Simulation summary

With HSE06, we obtain for tetragonal AgC2Cs in P4/mmm, No. 123 (remark: doubtful: it includes the strain energy of another functional's geometry) a heat of formation of 0.33 eV atom⁻¹.

Calculations on tetragonal Rh2RuTi in P4/mmm, No. 123 with MACE-MPA-0 (machine-learned potential) yield a bulk modulus B of 227 GPa.

With LDA, we obtain for tetragonal Ag2CaIn in P4/mmm, No. 123 (remark: doubtful) an average vF of 7.468 10⁵ m/s.

Calculations on In2ZnSiTe4 in I-42m with r2SCAN yield a maximum zone-centre phonon frequency ω_max of the modelled cell of 344.1 cm-1.

Calculations on tetragonal Ca8GeP2Sn in I4/mmm, No. 139 (under 3 GPa) with LDA yield a frequency of the lowest Γ-point optical mode (negative values denote imaginary frequencies) of 84.93 cm-1.

With HSE06+D3(BJ), we obtain for Ag2BrI in P42cm (remark: doubtful: it relaxed to a cell whose proportions differ from the given one's by over 8%) a theoretical Eg (direct) of 3.007 eV.

Calculations on hexagonal Al3CoGa2Nb3 in P-62m, No. 189 with MACE-MPA-0 (machine-learned potential) yield a frequency of the lowest Γ-point optical mode (negative values denote imaginary frequencies) of 118.2 cm-1.

Calculations on B2 AuMg in Pm-3m, No. 221 with HSE06 yield a heat of formation of -0.59 eV atom⁻¹.

With r2SCAN+D3(BJ)-ATM+SOC, we obtain for tetragonal AlCu4Mg3 in P4/mmm, No. 123 a volume of 14.3 Å3/atom.

With PBEsol, we obtain for monoclinic Li2Se3Zr in C2/m, No. 12 a volume of 19.9 Å3/atom.

With r2SCAN, we obtain for orthorhombic As2BaCaSr in Cmc21, No. 36 a heat of formation of -1.38 eV atom⁻¹.

Calculations on triclinic P3SbSiSnZn2 in P1, No. 1 with PBEsol (remark: without LO-TO splitting) yield a highest Γ-point phonon frequency of 446 cm-1.

With PET-OMat-S (machine-learned potential), we obtain for monoclinic Bi2In2Pb in C2/m, No. 12 (remark: without LO-TO splitting) a highest Γ-point phonon frequency of 86 cm-1.

Calculations on AsGa (under +0.75% shear between [110] and [001]) with Tersoff (force field) yield a strain energy per atom of 0.156 meV per atom and a shear stress τ of 0.285 GPa.

Calculations on AlInSi2O7 in C2 with LDA yield an average electron effective mass of 0.43 m_0.

With PBEsol, we obtain for tetragonal Cl2Tl2Zn in I4/mmm, No. 139 a volume of 34.1 Å3/atom.

With LAK, we obtain for cubic F6MnRb2V in Fm-3m, No. 225 a volume of 15.0 Å3/atom.

Calculations on orthorhombic Mg5S3SeTe in Imm2, No. 44 (under 1 GPa) with r2SCAN+D3(BJ)-ATM yield an average ε∞ of 4.180 and a directionally averaged long-wavelength refractive index of 2.044.

With PET-MAD-S 1.6 (machine-learned potential), we obtain for rhombohedral Br6NiSr in R-3m, No. 166 a c44 of 20.69 GPa, a Poisson's ratio νH in the Hill approximation of 0.321, an aggregate compressional wave velocity VP of 2.477 km s⁻¹, a polycrystalline shear wave velocity of 1.272 km s⁻¹ and an elastic-constant Debye temperature TD of 136.9 K.

Calculations on tetragonal scheelite BiO4V with LDA yield a heat of formation of -2.31 eV atom⁻¹.

With PET-OMAD-S (machine-learned potential), we obtain for rhombohedral Hg3STe3Zn in R3m, No. 160 a heat of formation of -0.21 eV atom⁻¹.

With HSE12s, we obtain for MoPt2Co in P4/mmm a theoretical bandgap energy of 0.00 eV.

Calculations on cubic LiNaS in F-43m, No. 216 with PET-MAD-S 1.6+D3(BJ) (machine-learned potential) (remark: without LO-TO splitting) yield a highest Γ-point phonon frequency of 270 cm-1.

With PBEsol, we obtain for tetragonal Ge2IrNi2Pt in P4mm, No. 99 a DOS within ~0.2 eV of EF of 0.469 states/eV per atom, a shear modulus (VRH average) of 51.16 GPa, a Hill-averaged Young's modulus of 142.7 GPa, a c11 of 270.0 GPa, a c12 of 201.4 GPa and a c13 of 183.4 GPa.